1. 4H-carborundum, Si–Al complex ($\mathrm{Si_{C}}$–$\mathrm{Al_{Si}}$), 4H polytype, charge 0, spin 1/2, on the quasi-cubic site of C and the quasi-cubic site of Si, about C3v symmetry, nucleus: C with 4 Si at 1.92 to 1.93 Å, 4.9 Å from the atom with the most spin: r²SCAN on HSE06 geometries (remark: in a test radical the isotropic part was over 25% off the all-electron value) isotropic ¹³C hyperfine coupling constant 12.4 MHz, dipolar part of the ¹³C hyperfine interaction, (A∥ − A$_{iso}$)/2 0.21 MHz
2. carbon in Fd$\bar{3}$m, O–Mg complex ($\mathrm{O_{C}}$–$\mathrm{Mg_{C}}$), charge +2, spin 1, about C3v symmetry, nucleus: C with 3 C at 1.48 to 1.49 Å and 1 Mg at 1.87 Å, with the most spin, mean of 3 alike: DD-PBE0 on HSE06 geometries isotropic ¹³C hyperfine coupling constant 26.5 MHz, dipolar part of the ¹³C hyperfine interaction, (A∥ − A$_{iso}$)/2 24.0 MHz, spin-up minus spin-down electron count in the atom's Voronoi cell 0.388 electrons